With vdW-DF-cx, we obtain for AlB2As2Sb in P3m1 a calculated electronic band gap of 0.30 eV.